DFT results

crystal  space group  case  method  remark  result
rutile SnO$_{2}$  -  defect pair of a H interstitial and a substitutional Ga impurity at the Sn site, charge +1, spin 1/2, about C1 symmetry, nucleus: Sn with 6 O at 2.06 to 2.07 Å, 4.77 Å from the atom with the most spin  PBEsol on HSE06 geometries  -  spin-up minus spin-down electron count in the atom's Voronoi cell -0.001 electrons
c-Si  -  defect pair of a Sb substitutional and an Au substitutional, charge +1, spin 1/2, about Cs symmetry, nucleus: Si with 4 Si at 2.34 to 2.36 Å, 3.75 Å from the atom with the most spin  PBEsol on HSE06 geometries  the ground state is unsure  spin-up minus spin-down electron count in the atom's Voronoi cell 0.026 electrons
4H-SiC  -  defect pair of a substitutional Sc impurity at the Si site and a substitutional F impurity at the C site, 4H polytype, charge +1, spin 1/2, on the hexagonal site of C and the quasi-cubic site of Si, about Cs symmetry, nucleus: C with 4 Si at 1.86 to 1.90 Å, 1.86 Å from the atom with the most spin, mean of 2 alike  r²SCAN on HSE06 geometries  -  spin-up minus spin-down electron count in the atom's Voronoi cell 0.034 electrons
diamond-cubic Ge  Fd-3m  C on Ge's site next to a vacancy of Ge, at the measured lattice, charge -1, spin 1/2, about Cs symmetry, nucleus: Ge with 4 Ge at 2.45 to 2.46 Å, 5.81 Å from the atom with the most spin  PBEsol on HSE06 geometries  sensitive to the k-mesh  spin-up minus spin-down electron count in the atom's Voronoi cell 0.010 electrons
zinc-blende InP  -  defect pair of a substitutional Cd impurity at the In site and a substitutional C impurity at the P site, charge -1, spin 1/2, about C3v symmetry, nucleus: In with 4 P at 2.56 to 2.57 Å, 6.24 Å from the atom with the most spin, mean of 3 alike  HSE06  -  spin-up minus spin-down electron count in the atom's Voronoi cell 0.004 electrons; p contribution to the site's PAW-sphere spin magnetisation 0.004 electrons; d-orbital spin population in the atom's PAW sphere 0.001 electrons
2H-AlN  -  defect pair of a substitutional O impurity at the N site and a substitutional B impurity at the Al site, charge 0, spin 1/2, about Cs symmetry, nucleus: Al with 4 N at 1.87 to 1.92 Å, 3.09 Å from the atom with the most spin, mean of 2 alike  r²SCAN on HSE06 geometries  -  spin-up minus spin-down electron count in the atom's Voronoi cell 0.012 electrons
HfSiO4  I41/amd  Al on Si's site next to interstitial H, charge +1, spin 1/2, about C1 symmetry, nucleus: Si with 4 O at 1.62 to 1.63 Å, 3.43 Å from the atom with the most spin  DD-PBE0 on HSE06 geometries  -  spin-up minus spin-down electron count in the atom's Voronoi cell -0.001 electrons
orthorhombic Si$_{2}$N$_{2}$O  Cmc2$_{1}$, orthorhombic  substitutional vanadium impurity at the Si site, charge 0, spin 1/2, about C1 symmetry, nucleus: V with 1 O at 1.75 Å and 3 N at 1.84 to 1.85 Å, part of the defect and with the most spin  PBEsol on HSE06 geometries  -  spin-up minus spin-down electron count in the atom's Voronoi cell 0.906 electrons
zinc-blende GaP  -  substitutional Hf impurity at the Ga site, charge 0, spin 1/2, about D2 symmetry, nucleus: P with 4 Ga at 2.35 to 2.36 Å, 5.97 Å from the atom with the most spin, mean of 4 alike  DD-PBE0 on HSE06 geometries  -  spin-up minus spin-down electron count in the atom's Voronoi cell 0.003 electrons
HfZrO4  Pc  Sc on Hf's site next to Ta on Hf's site, polar orthorhombic phase, Hf and Zr in alternate (001) planes, charge +1, spin 1/2, about C1 symmetry, nucleus: Hf with 7 O at 2.04 to 2.25 Å, 2.25 Å from the atom with the most spin  DD-PBE0 on HSE06 geometries  -  spin-up minus spin-down electron count in the atom's Voronoi cell -0.012 electrons
orthorhombic hafnium oxide HfO$_{2}$  Pca2$_{1}$, orthorhombic  defect pair of a substitutional F impurity at the O site and a substitutional C impurity at the O site, charge 0, spin 1/2, on the O site with 3 Hf at a mean 2.10 Å and the O site with 4 Hf at a mean 2.18 Å, about C1 symmetry, nucleus: C with 4 Hf at 2.14 to 2.23 Å, part of the defect and with the most spin  r²SCAN on HSE06 geometries  this charge is never the stable one; the electron may be partly the host's own  spin-up minus spin-down electron count in the atom's Voronoi cell 0.670 electrons
alpha-Al$_{2}$O$_{3}$  R$\bar{3}$c, rhombohedral  substitutional Mo impurity at the Al site, charge -1, spin 1, about C3 symmetry, nucleus: Mo with 6 O at 2.10 to 2.12 Å, part of the defect and with the most spin  HSE06  -  spin-up minus spin-down electron count in the atom's Voronoi cell 1.594 electrons; s-projected spin magnetization within the atom's PAW sphere 0.005 electrons; p contribution to the site's PAW-sphere spin magnetisation -0.002 electrons; d-orbital spin population in the atom's PAW sphere 1.408 electrons; atomic f spin population ρ$_{f}$ (PAW sphere) 0.001 electrons